## argutite (GeO2), Si_Ge–H_i center, charge +1, Cs symmetry
HSE06 at r2SCAN's lattice results
d(H–O) at the defect: 0.983 Å
H...O separation between the hydrogen of the defect and the closest acceptor it points towards: 1.956 Å
mean Si–O distance (defect Si to 3 O neighbours): 1.750 Å

## cassiterite (SnO2), Zn_Sn–H_i center, charge -1, C1 symmetry
r2SCAN meta-GGA results
d(H–O) at the defect: 0.983 Å
H...O separation between the hydrogen of the defect and the closest acceptor it points towards: 1.938 Å
total spin magnetic moment: 0 Bohr magnetons

## α-SnO, F_O–H_i center, charge +2, C1 symmetry
r2SCAN meta-GGA results
bond length r(H–O) at the defect centre (72-site cell, one-point Brillouin-zone sampling): 0.986 Å
shortest F–Sn bond length at the defect (72-site supercell, single k-point): 2.267 Å
total spin magnetic moment: 0 Bohr magnetons

## rhombohedral AlLaO3, Mg_Al–H_i center, charge 0, C1 symmetry
RPBE at r2SCAN's lattice results
remark: may depend on the cell's size and k-points
d(H–O) at the defect: 0.996 Å
H...O separation between the hydrogen of the defect and the closest acceptor it points towards: 1.694 Å
d(Mg–H) at the defect: 1.900 Å

## ZrHfO4 [Pc], Ti_Hf–H_i center, polar orthorhombic phase, Hf and Zr in alternate (001) planes, charge 0, C1 symmetry
RPBE at r2SCAN's lattice results
d(H–O) at the defect: 0.978 Å
H...O separation between the hydrogen of the defect and the closest acceptor it points towards: 2.073 Å

## wurtzite BeO, Li_Be–H_i center, charge 0, Cs symmetry
PBEsol at r2SCAN's lattice results
d(H–O) at the defect: 0.993 Å
H...O separation between the hydrogen of the defect and the closest acceptor it points towards: 1.836 Å
d(Li–H) at the defect: 1.678 Å

## rutile TiO2, V_Ti–H_i center, charge -3, Cs symmetry
PBEsol at r2SCAN's lattice results
remark: the perfect host has unstable modes in r2SCAN
d(H–O) at the defect: 0.987 Å
H...O separation between the hydrogen of the defect and the closest acceptor it points towards: 2.196 Å